Calculated properties

amorphous Ga₂O₃, O atom (bonded to 3 Ga; 2.82 Å from the defect) (the higher in coupling of 2 such) at an O vacancy (charge 0; the missing O was bonded to 3 Ga; nearest metals Ga at 1.4 Å, Ga at 1.6 Å, Ga at 2.1 Å, Ga at 3.0 Å and Ga at 3.4 Å); LAK on r2SCAN geometries (remark: such values missed their lab check; a learned potential made the glass); ¹⁷O quadrupolar coupling constant C_Q: 5.46 MHz
amorphous In-Ga-Zn oxide (In:Ga:Zn = 1:3:2), O atom (bonded to 2 Ga and 1 Zn at 1.84 to 1.96 Å), defect-free, quenched sample 4; LAK on r2SCAN geometries (remark: such values missed their lab check; a learned potential made the glass); ¹⁷O quadrupolar coupling constant C_Q: 5.32 MHz
monoclinic hafnium oxide, technetium substituting for hafnium, spin state with total moment 0 μB for defect charge -3 and 1 μB for defect charge -4, metastable form of the defect at charge -3; HISS (remark: one charge is never the lowest (negative U); a lower electronic state was found); generalized coordinate change ΔQ, charge states -3/-4: 2.95 amu^½ Å; maximum atomic displacement between charge states -3 and -4: 0.17 Å
cubic rhodium (Fm3̄m), vacancy-trapped boron, nearest neighbors of B: 5 Rh; r2SCAN+rVV10 on rescaled r2SCAN geometries (remark: not checked against measurements); ZPE-uncorrected E_bind(B_i–vacancy) with attraction taken as positive: 0.72 eV; zero-point-corrected vacancy binding energy E_bind of interstitial B (ZPE from r2SCAN, positive when binding is favorable): 0.75 eV
sulfur vacancy near the interface between hexagonal BN and monolayer MoS₂, in monolayer MoS₂, 1.5 Å from interface 2, coordinated by 3 Mo; TASK (remark: one site in one model; includes a wider rearrangement of the stack; not converged with the cell's size; a broken-symmetry spin state; the same calculation in HSE06 missed its lab check); thermodynamic charge transition level ε(0/-1) relative to the valence band maximum of monolayer MoS₂: 1.38 eV
gas-phase dissociative electron attachment e⁻ + ZnCl(OMe) → ZnCl + OCH3⁻; r2SCAN-D4//ωB97X-D3(BJ) (remark: not checked against measurements); 0 K thermochemical limit for the reaction: 1.88 eV
α-cristobalite SiO₂(101) terminated by 4.9 non-geminal single silanol groups per nm², reaction O-WF5* + NH3 → O-WF4(NH2)* + HF (co-reactant's ligand exchange; following O-H* + WF6 → O-WF5* + HF; the grafted W is bonded to one O of the surface), A = 1.63 nm² per surface cell; HSE06-D3(BJ)//r2SCAN+rVV10 (remark: r2SCAN+rVV10 missed its lab check on barriers; a higher saddle may lie on the way; a lower path may exist); activation energy from the adsorbed state: 1.06 eV; transition-state energy relative to the separated reactants: 0.33 eV; reverse reaction barrier measured from an intermediate: 0.48 eV
H-capped diamond(111) (one H on every first-layer C) with adsorbed NH₃, coverage 1.14 × 10¹⁴ cm⁻², molecular state; r2SCAN+rVV10; shortest nonbonded N···H distance between adsorbate N and surface H: 2.70 Å; largest Δd(N-H) on adsorption: 0.001 Å
amorphous In-Ga-Zn-O (In:Ga:Zn = 3:2:1), H atom (of a hydroxyl; nearest O at 0.972 and 2.40 Å; its O has Ga at 1.85 Å (which has 4 O), Zn at 2.18 Å (5 O)) at interstitial H (charge +1; as a hydroxyl; nearest metals Ga at 2.4 Å, Zn at 2.5 Å, Ga at 3.1 Å, In at 3.2 Å and Zn at 3.7 Å); HSE06 on r2SCAN geometries (remark: such values missed their lab check, which had only other elements; a learned potential made the glass); ²H NMR quadrupolar coupling parameter C_Q: 0.284 MHz; electric field gradient asymmetry parameter: 0.06
[Fe(H₂O)₆]³⁺(aq) + CH₅N(aq) ⇌ [Fe(CH₅N)(H₂O)₅]³⁺(aq) + H₂O, ligand, in any protonation state: methylamine; ωB97M-V/C-PCM//B3LYP-D4 with no outer waters (remark: the same calculation in ωB97M-V/SMD missed its lab check); log10 K_assoc at T = 25 °C: 8.2
V_O–H complex near the a-Al₂O₃/a-In₃GaZn₂O₈ interface, distance from interface 2 into the amorphous Al₂O₃: 0.4 Å; TASK (remark: one site in one model; the passivant doesn't stay bonded at the defect; a nearby site is lower; a lower state of another sort isn't counted; includes a wider rearrangement of the stack; its depth differs with its charge; the same calculation in HSE06 missed its lab check); Et − Ev (+3/+1), a-In₃GaZn₂O₈: 1.33 eV
VN(001)/P4mm-PbTiO₃(001)/VN(001) capacitor under short-circuit boundary conditions, 17 cation planes thick, ending in PbO, rock-salt VN strained to fit the film, abrupt single-domain model; r2SCAN+rVV10 (remark: not checked against measurements; the electrode is strained by up to 5.3%; carriers spilled into the film in r2SCAN+rVV10, so barriers and fields reflect a pinned band edge, not the interface); out-of-plane electric field in the film (negative when opposite to the polarization): 0.2 MV/cm